DFT results

Pd7Al2Si2 in Imm2; DFT (r2SCAN); average volume per atom: 14.6 Å³/atom